DFT results

According to DFT (r2SCAN), an O atom (bonded to 1 In and 2 Ga; to 1 In, 2 Ga and 1 Zn without the defect; 3.93 Å from the defect) at interstitial H (charge -1; as H on metal; nearest metals Ga at 1.7 Å, Zn at 1.8 Å, Zn at 2.1 Å, Zn at 3.3 Å and Ga at 3.7 Å) in amorphous InGaZnO4 of low density (5.53 g/cm³) (remark: not checked against measurements; a learned potential made the glass; usually not the lowest form at this charge; includes a lasting rearrangement of the glass; without the cell's charged background, about 0.2 eV higher per unit of positive charge; with the core hole its sign may differ) has an O 1s binding energy shift without final-state effects, relative to the O average in the defect-free film of -0.05 eV and an initial-state oxygen 1s core-electron binding energy minus that of the same atom without the defect of -0.39 eV.